- Ga2PSb, (010)-oriented film, about 7 Å thick ({11-20} on the underlying hexagonal axes), with In for the outermost Ga: HSE06 calculated E_gap 0.00 eV
- H6AlO4I (C2/c): GW (G0W0 from HSE06) calculated largest energy gap near the Fermi level 7.229 eV, calculated HOMO-LUMO gap 7.229 eV